Calculations on a (0 1 0) slab of LuTe<sub>3</sub> (lutetium telluride) [Cmcm] (terminated by 2 Te over Lu) with r2SCAN+rVV10 yield a cleavage energy per unit area of 24.0 meV/Å² and an isotropic surface stress f (tensile positive) of 0.0 N/m. With r2SCAN+rVV10, we obtain for an AuSeO<sub>3</sub>(0 1 0) slab [P-1] (terminated by Se over O) a cleavage energy per unit area of 29.8 meV/Å² and an isotropic surface stress f (tensile positive) of 0.4 N/m.